First-principles data

compound & symmetry & case & functional & remark & result \\
\hline
SiH2(NEt2)2 adsorbed on Ge(100)-(2×1), with one OH and one H on each dimer, and every OH on the same side of the row & - & coverage 0.39 per nm², reacted: split into SiC8H22N2O (with OH from the surface, unbound) and H (on Ge), 1 Si-H bond opened & rev-vdW-DF2//r2SCAN+rVV10 & not checked against measurements; other products may be lower & reactive chemisorption energy, gas-phase reference (negative = exothermic) -1.66 eV \\
2H-MoTe₂ & - & F_Te & r2SCAN+rVV10 with HSE06 band edges & such peaks were too low in GaN; this method missed its lab check on levels & luminescence band maximum for radiative capture of a hole by the defect with charge 0 0.41 eV \\
beta-Si₃N₄ & - & Pb_Si, charge -1, spin 1/2, about Cs symmetry, nucleus: N with 2 Si at 1.66 Å and 1 Pb at 2.12 Å, 2.12 Å from the atom with the most spin & PBEsol on HSE06 geometries & this charge is never the stable one & isotropic hyperfine parameter A_iso of ¹⁴N 48.6 MHz; ¹⁴N anisotropic hyperfine constant b (A∥ = a + 2b) 5.28 MHz; CQ(¹⁴N) -1.99 MHz; site spin magnetisation (Voronoi-cell integration) 0.112 electrons \\
1L WSe₂ covered by amorphous HfO₂ & - & O atom (bonded to 4 Hf at 2.07 to 2.44 Å; 5.1 Å from the defect's centre; 3.0 Å into the amorphous HfO2 from the interface) at an O vacancy (charge 0; 6.4 Å into the amorphous HfO2 from the interface) in a stack & HSE06 ΔSCF on HSE06+D3(BJ) geometries & atoms' shifts narrowly missed their lab check; one small model of the interface & O 1s core-level shift with respect to the mean binding energy in the interior of a-HfO₂ without the defect -0.18 eV \\
the reaction HCOOH* → COOH* + H* on Ru(0001) precovered with 5.9 CO per nm² & - & 1.02 nm² cell & r2SCAN+rVV10//rev-vdW-DF2 & not checked against measurements & energy of reaction with all species adsorbed separately -0.67 eV \\
parallel bilayer of GaSe-type InS in AbbA BccB stacking & - & stacking written from the bottom layer up, anion sites capitalized & HSE06 on r2SCAN+rVV10 geometries & not checked against measurements & ⟨φ⟩_top − ⟨φ⟩_bottom (layer averages of the electrostatic potential at the atoms) 19.1 mV \\
ordered Hf₀.₅Zr₀.₅O₂ & Pc & (N_O–Y_Zr) defect complex, polar orthorhombic phase, alternating Hf/Zr (001) layers, charge state +3, S = 1/2, O site coordinated by 1 Hf and 2 Zr (average distance 2.11 Å), approximately C1 symmetry & r2SCAN on HSE06 geometries & - & combined contribution of all hafnium atoms to the net spin magnetisation 0.01 electrons; combined contribution of all nitrogen atoms to the net spin magnetisation 0.53 electrons; combined contribution of all oxygen atoms to the net spin magnetisation 0.43 electrons; combined contribution of all yttrium atoms to the net spin magnetisation 0.02 electrons; combined contribution of all zirconium atoms to the net spin magnetisation 0.01 electrons \\
isolated S atom on pristine Pnma-NiSi(010) (b < a, c) & - & - & r2SCAN+rVV10 & this method missed its lab check on barriers; probably depends on the cell's size; the thin slab distorts; the surface is metastable, as it has a lower form & ΔE_hop, easy direction 0.783 eV; adatom migration barrier for hopping in the second most favourable direction 1.554 eV \\